| Formula | Symmetry | System | Method | Remark | Result |
|---|---|---|---|---|---|
| barium tin oxide Ba4Sn3O10 | I4/mmm | Pm_Ba, site 4e at 0 0 0.3, in the growth that favours it most | r²SCAN with HSE06 band edges | further charges may be stable | formation energy with Fermi level in mid gap -0.62 eV |
| cubic Laves phase PuRh2 | - | - | r²SCAN | - | reflectance (450 nm) 56 %; reflectance (550 nm) 62 %; reflectance (633 nm) 65 %; reflectance (650 nm) 66 % |
| CoRhF6 | P-1 | - | HSE | - | calculated band gap 1.10 eV |
| La-V-Fe compound LaV4Fe8 | I4/mmm | - | r²SCAN+SOC | - | magnetic anisotropy constant -0.38 MJ/m³; magnetic anisotropy energy -0.036 meV per magnetic atom |
| barium scandium oxide BaScO3 | Pm-3m | - | r²SCAN | - | spin wave stiffness 1040 meV Å²; exchange stiffness 5.7 pJ/m |
| amorphous Co0.67W0.14Zr0.06B0.13 | - | - | r²SCAN | a learned potential made the glass; the density missed its lab check | mean coordination by solid-angle shells 12.165; mean bond length by solid-angle shells 2.529 Å |
| protactinium neptunium sulfide PaNp2S6 | Immm | - | HSE | - | calculated band gap 0.94 eV |
| cesium sodium manganese fluoride Cs2NaMnF6 | I4/mmm | - | r²SCAN+SOC | - | orbital moments (spins along a, Mn) -0.004 μB |